Simulation summary

| formula | symmetry | case | method | remark | substitution energy [eV] |
|---|---|---|---|---|---|
| In3Lu | Pm-3m | Zr-on-Lu substitution, 1 in every 8 substituted | PET-OMat-S (machine-learned potential) | - | 0.36 |
| Ni2Ir3RuSi3 | P3m1 | Ag-on-Ir substitution (next to 3 Ni, 1 Ru and 6 Si), 1 in every 12 substituted | LDA | doubtful: it includes the strain energy of another functional's geometry | 1.60 |